Ti3SiC2 in P63/mmc, interstitial H, another low site, H next to 3 Ti and 3 Si and 1 C, 2.03 Å from the nearest ideal Si site by DFT (r2SCAN) -> vibrational energy ħω of H in the fixed host (lowest of three modes) 86 meV, vibrational energy ħω of H in the fixed host (middle of three modes) 86 meV, vibrational energy ħω of H in the fixed host (highest of three modes) 122 meV